First-principles data

Within r2SCAN+rVV10 with HSE06 band edges, the 1L molybdenum ditelluride/gold (111) interface (remark: this method failed a lab check: a barrier's change between two contacts, against spectra) is found to have an electron injection barrier of 0.623 eV and a hole injection barrier of 0.753 eV.